Calculated properties

OH adsorbed on Ir(211) precovered with 1.6 acac per nm², 1.82 nm² cell, acac: acetylacetonate; RPBE//rev-vdW-DF2 (remark: the same calculation in rev-vdW-DF2 missed its lab check on clean surfaces; the layer has a lower arrangement that the search missed; the search may have missed a lower arrangement of the layer); formation energy with H2O(g) and H2(g) as reference states: -0.20 eV